Calculated properties

r2SCAN+rVV10 predicts that an Au substitutional on Zn (AuZn) (6-fold site) in Zn₂TiO₄ (P4₃22) (1 in every 8 substituted) has a net μ_spin per cell of 1 μB and a largest on-site spin moment of 0.499 μB. r²SCAN predicts that the neutral Mg vacancy (VMg) (site 3 of 3) in MgZnO₂ (Pm) (24-atom supercell) has a net μ_spin per cell of 2 μB and a largest on-site spin moment of 0.454 μB. GGA-PBEsol predicts that the neutral Mg vacancy (VMg) in MgZn₃S₃Te (P3m1) (32-atom supercell) (remark: doubtful) has a net μ_spin per cell of 0.222 μB and a largest on-site spin moment of 0.063 μB. PBE+D3 gives Ga substituting for Si (site 4 of 5) in GeSi5N8 (Pm) (1 in 10) (remark: doubtful: the moment doesn't fit the electron count, so bands are partly filled on this k-mesh) a net μ_spin per cell of 0.666 μB and a largest on-site spin moment of 0.073 μB. LDA gives Pb substituting for Sc in Sc2O3 (R-3c) (6.25% Pb) a net μ_spin per cell of 1 μB and a largest on-site spin moment of 0.361 μB. SCAN gives a neutral Ti antisite on the Sr site (TiSr) (site 1 of 2) in BaSr₂Ti₂SnO₉ (P3m1) (30-atom supercell) a net μ_spin per cell of 2 μB and a largest on-site spin moment of 0.936 μB. LAK gives a Cd substitutional on Bi (CdBi) (site 2 of 2) in MgBi₂TiS₆ (R3) (1 in every 6 substituted) (remark: doubtful) a net μ_spin per cell of 0.333 μB and a largest on-site spin moment of 0.030 μB. r²SCAN gives a Cd substitutional on Au (CdAu) in RbAu (Pm-3m) (1 in every 16 substituted) (remark: doubtful) a net μ_spin per cell of 0.249 μB and a largest on-site spin moment of 0.031 μB. r2SCAN+D3(BJ) predicts that the neutral H vacancy (VH) (site 2 of 2) in LiH₂N (C2) (32-atom supercell) has a net μ_spin per cell of 1 μB and a largest on-site spin moment of 0.597 μB. r2SCAN+rVV10 predicts that Au substituting for Cd in wurtzite CdS (P63mc) (1 in 18) has a net μ_spin per cell of 1 μB and a largest on-site spin moment of 0.236 μB. revPBE predicts that the neutral P vacancy (VP) in Ga₂PAs (P-4m2) (32-atom supercell) (remark: doubtful) has a net μ_spin per cell of 0.333 μB and a largest on-site spin moment of 0.067 μB. LDA predicts that P substituting for Se (site 4 of 4) in WMo3S4Se4 (P3m1) (8.33% P) (remark: doubtful) has a net μ_spin per cell of 0.000 μB and a largest on-site spin moment of 0.000 μB. GGA-PBEsol predicts that N substituting for O in BaSrMgTeO6 (F-43m) (8.33% N) has a net μ_spin per cell of 1 μB. GGA-PBEsol gives an Al substitutional on Ge (AlGe) in GeSi₂O₆ (C2) (1 in every 4 substituted) a net μ_spin per cell of 1 μB and a largest on-site spin moment of 0.109 μB. rVV10 predicts that a Si substitutional on Sb (SiSb) in AsSbSe₃ (Pnma) (1 in every 8 substituted) has a net μ_spin per cell of 1 μB and a largest on-site spin moment of 0.169 μB. GGA-PBE gives a neutral La antisite on the Ta site (LaTa) (site 1 of 2) in LaLuTa₂O₈ (C2) (24-atom supercell) a net μ_spin per cell of 2 μB and a largest on-site spin moment of 0.509 μB. GGA-PBE predicts that a Sn substitutional on In (SnIn) in InAlS₃ (P6₃/mmc) (12.5% Sn substitution) (remark: doubtful) has a net μ_spin per cell of 0.475 μB and a largest on-site spin moment of 0.082 μB. PBE0 predicts that a Se substitutional on Cl (SeCl) in antiperovskite Na₃OCl (1 in every 8 substituted) has a net μ_spin per cell of 1 μB and a largest on-site spin moment of 0.251 μB. TPSS predicts that the neutral As vacancy (VAs) in Al₅P₃As₂ (I-4m2) (50-atom supercell) has a net μ_spin per cell of 1 μB and a largest on-site spin moment of 0.042 μB. r²SCAN predicts that the neutral Ta vacancy (VTa) in TaNbO₅ (Cm) (28-atom supercell) (remark: doubtful: the moment doesn't fit the electron count, so bands are partly filled on this k-mesh) has a net μ_spin per cell of 3.782 μB and a largest on-site spin moment of 0.838 μB. LDA gives Fe substituting for Mn in MnZnS2 (P3m1) (1 in 9) (remark: not the ground state; doubtful: the moment doesn't fit the electron count, so bands are partly filled on this k-mesh) a net μ_spin per cell of 43.37 μB and a largest on-site spin moment of 4.374 μB. PBE+D3 predicts that a C substitutional on N (CN) in wurtzite AlN (2.78% C substitution) has a net μ_spin per cell of 1 μB and a largest on-site spin moment of 0.524 μB. GGA-PBEsol predicts that a neutral As self-interstitial (Asᵢ) in InAlPAs (R3m) (-1.5% biaxial strain in the (0001) plane of the ordered structure, 28-atom supercell) (remark: doubtful: the moment doesn't fit the electron count, so bands are partly filled on this k-mesh) has a net μ_spin per cell of 0.705 μB and a largest on-site spin moment of 0.116 μB. GGA-PBE predicts that the neutral As vacancy (VAs) in Al₂PAs (Cm) (biaxial ε_∥ = -3.6% in (11-20) ({110} in cubic indices), 36 atoms/cell) (remark: doubtful) has a net μ_spin per cell of 0.105 μB and a largest on-site spin moment of 0.009 μB.